DFT results

PET-MAD, on structures that it relaxed and DFT didn't predicts that a (10-1)-oriented Ba2MnO3 surface (space group C2/c) (remark: on (10−1), next to Ba and Mn) has an energy of H2's fragments side by side by a learned potential, which relaxed the structures of -0.58 eV.
PET-MAD, on structures that it relaxed and DFT didn't predicts that a (0001)-oriented Ti3Ga2N2 surface (space group P-3m1) (remark: on (0001), next to Ga) has an energy of H2's fragments side by side by a learned potential, which relaxed the structures of -0.22 eV.
PET-MAD, on structures that it relaxed and DFT didn't gives the (111) surface of RhZnSb (space group F-43m) (remark: on the Zn side of (111), next to Rh) an energy of H2's fragments side by side by a learned potential, which relaxed the structures of -0.64 eV.